SnSi5C6 (P3m1, trigonal), phosphorus-on-carbon substitution (site 2 of 6), site fraction 1/24; r2SCAN; substitution energy E_sub: 2.2 eV
ordered NbAs0.25P0.75 (Pmm2, orthorhombic), silicon-on-arsenic substitution, site fraction 1/4; SevenNet-0 (machine-learned potential); substitution energy E_sub: 0.3 eV